Formula, Symmetry, Case, Method, Remark, Energy of formation [eV per atom]
YRhPdZn, F-43m, -, GGA-PBEsol, -, -0.65
Sr3CaZn2, P4/mmm, -, PET-OMat-S (machine-learned potential), -, -0.13
TaNbP2, Pc, -, WC, doubtful: it includes the strain energy of another functional's geometry, -1.05
MgZnGe2P4, I-4, -, SCAN+rVV10, -, -0.30
Ni5GeS2, I4/mmm, "isolated sheet, 1-layer", rVV10, -, -0.30
InGeTe3, P-31m, -, PET-MAD-S 1.6 (machine-learned potential), doubtful: it includes the strain energy of another functional's geometry, -0.28
RuAg6Ir2, Immm, -, SevenNet-l3i5 (machine-learned potential), -, 0.50
Ag7Zn2Ga2, Imm2, -, BLYP, doubtful: it includes the strain energy of another functional's geometry, 0.08
Zr2TiSn2Se10, C2/m, -, r²SCAN, doubtful: it includes the strain energy of another functional's geometry, -1.03
CaNiSi3, I4mm, -, HSE, doubtful: it includes the strain energy of another functional's geometry, -0.46
BeHg3Te3S, R3m, -, SevenNet-0 (machine-learned potential), -, -0.23
HfZrNb4Mo2B8, P2/m, -, GGA-PBEsol, -, -0.53
PtPdCu2, Fm-3m, -, r²SCAN+SOC, -, -0.13
Y2SSe2, Immm, -, r²SCAN, -, -2.26
Fe5Pt, R-3m, -, MACE-MPA-0 (machine-learned potential), not the ground state; doubtful: it relaxed to a cell whose proportions differ from the given one's by over 8%, 0.52
RuNiGaAl, Pmmm, -, N12, -, -0.64